DFT results

Within LAK on r2SCAN geometries, a hydroxyl's O at interstitial H (charge -1; with two electrons trapped on metals) in amorphous In-Ga-Zn oxide (In:Ga:Zn = 5:1:3) (remark: such values missed their lab check; a learned potential made the glass; most sites may ionize in a larger cell; some sites aren't minima in HSE06; most sites include a lasting rearrangement of the glass; most sites are probably less stable than at charge +1) is found to have a mean absolute ¹⁷O NQCC (C_Q) of 26 oxygen sites of 5.04 MHz, a lower end of the range of ¹⁷O C_Q magnitudes across 26 sites of 1.85 MHz, a maximum magnitude of the ¹⁷O quadrupolar coupling constant C_Q over 26 sites of 7.36 MHz, a standard deviation (1σ) of the magnitude of the ¹⁷O quadrupolar coupling constant C_Q over 26 sites of 1.23 MHz, a 10-site mean of the magnitude of C_Q = eQV_zz/h for O-17 bound to 2 In and 1 Zn of 4.90 MHz and an average absolute quadrupolar coupling constant C_Q of O-17, 4 sites bonded to 3 In of 4.93 MHz.

Within HSE06-D3(BJ)//r2SCAN+rVV10, the etch step (*N)2(*NH)SiF + HF(g) + HF(g) → (*N)(*NH)SiF2 + *NH + HF(g) (HF breaking the Si-N back bond (to *N), with a second HF as the proton's relay) on amorphous Si3N4 surface with 4.3 F/nm² and 4.3 NH/nm² (attack on the 1.80 Å bond of the Si with pre-reaction bonds to F (1.59 Å) and N (1.69, 1.80, 1.84 Å), in a cell of 1.16 nm²) (remark: r2SCAN+rVV10 missed its lab check on barriers; its edge-sharing tetrahedra may be unusually reactive; one patch of a glass that a learned potential made; one site of one small amorphous model; the surface is metastable, as it has a lower form) is found to have a ΔE‡ relative to the adsorbed reactants of 1.43 eV, a barrier height relative to the separated reactants of 0.36 eV and a backward activation energy E_a,b (adsorbed products as reference) of 1.14 eV.